{"compound": "the gas-phase dissociative electron attachment e⁻ + Zn(allyl)Cl → ZnCl⁻ + allyl", "method": "ωB97M-V//ωB97X-D3(BJ)", "remark": "not checked against measurements", "reaction threshold energy from thermochemistry at 0 K [eV]": 0.33}
{"compound": "gaseous BBr", "system": "name: boron monobromide", "method": "ωB97X-D3(BJ)", "energy of zero-point vibrations [eV]": 0.044, "ωe [1/cm]": 705}
{"compound": "amorphous Al2O3 with 7.2 OH per nm²", "system": "Hf atom (bonded to 4 Br, and to 3 O of the surface) of intact adsorbed HfBr4, coverage 0.90 per nm²", "method": "PBEsol ΔSCF on r2SCAN+rVV10 geometries", "remark": "its lab check passed, but had no case like this; one small patch, and a learned potential made the glass; the surface is metastable, as it has a lower form; its calibration, in a metal, may not carry over; a bond of the surface opens; less sure for a transition metal in a compound", "Hf 4f7/2 XPS binding energy referred to the vacuum level of the surface before adsorption and calibrated to a single measured peak [eV]": 21.67}
{"compound": "aqueous reaction Si(NH2)2(OH)-N(SiH3)2 + HF + H3O⁺ (Si–N cleavage, silicon nitride cluster model)", "system": "associative route in 1 M pre-associated etchant with 3 extra explicit solvent waters", "method": "PBE0-D3(BJ)/SMD//B3LYP-D4", "remark": "this method missed its lab check; the change with temperature is unreliable; probably overstates the barrier, as another protonated group would leave first; ωB97M-V's Si-N barriers are far below those from measured etch rates", "lg(k/s⁻¹) per bond from Eyring theory at 80 °C and c(preassociated etchant) = 1 mol/L": 6.9}
{"compound": "interstitially O-doped Σ5 (310)[001] symmetric tilt GB in CsCl-type RuAl", "system": "1.18 solute atoms/nm²", "method": "PBEsol + Landauer transport", "remark": "the same calculation in r2SCAN missed its lab check on pure metals' clean boundaries", "ΔγGB (specific resistance change from the clean GB) [fΩ m²]": 0.24, "specific resistance [fΩ m²]": 2.47, "mean electron reflectance [%]": 76.4, "Landauer conductance per unit cross-sectional area [×10¹⁵ S/m²]": 0.3089}
{"compound": "tungsten", "space_group": "Im-3m, no. 229", "system": "compressive loading in the [110] direction, uniaxial stress state", "method": "r2SCAN", "remark": "not checked against measurements", "compressive σ_ideal (Cauchy stress, first peak) [GPa]": 39.5, "compressive engineering strain at peak stress [%]": 11.2, "ideal strength to Young's modulus ratio": 0.095}
{"compound": "ZrO2 glass", "system": "reaction Zr-O + HCl → Zr-Cl + H-O of one molecule with one Zr-O bond, representative scissile bond of 2.02 Å, attacked Zr center 7-fold coordinated by O, departing O 3-fold by Zr, angled 107° and 145° from that bond", "method": "r2SCAN+rVV10", "remark": "a learned potential made the glass; other bonds change too; the molecule falls apart with no barrier; the attacked bond doesn't fully break", "ZPE correction to the reaction energy (from the gas-phase molecule and pristine glass) [eV]": 0.20}
{"compound": "8-formula-unit SrTiO3 perovskite supercell with 1 Nb substituted for Ti and 1 N for O", "system": "stress-free P1 structure, lowest-energy arrangement identified", "method": "r2SCAN+rVV10", "remark": "not checked against measurements", "largest oxygen shift from the ideal position [Å]": 0.27, "largest nitrogen shift from the ideal position [Å]": 0.06}